Calculated properties

## a free-standing (100) film of 6 cation layers cut from polar orthorhombic (Pca21) Hf0.5Zr0.5O2, polar axis c, Hf and Zr in alternate planes, 1×2 cell, bare, doped with 1 Ca for Hf and 1 O vacancy per 51 Å² cell, dopants in the second cation layer at the face with the lower vacuum level before doping
PBEsol on r2SCAN+rVV10 geometries results
remark: the same calculation in r2SCAN+rVV10 missed its lab check; includes a move of the O vacancy to the surface; the doped film is only metastable with the dopants in the middle; includes a rearrangement of a face with the dopants in the middle
energy change on moving Ca from the film's middle to the site, negative if favorable: -0.642 eV per Ca

## slab model of the tetragonal ZrO2 (101) surface (P42/nmc, free-standing, 6 cation layers), orientation given for a 3.6 × 3.6 × 5.2 Å bulk cell, uncapped, calcium doping in the outermost cation plane, 1 Ca in place of Zr with 1 oxygen vacancy per 45 Å² cell
PBEsol on r2SCAN+rVV10 geometries results
remark: the same calculation in r2SCAN+rVV10 missed its lab check; the doped film is only metastable with the dopants in the middle; includes a rearrangement of a face with the dopants in the middle
energy change on moving Ca from the film's middle to the site, negative if favorable: -1.399 eV per Ca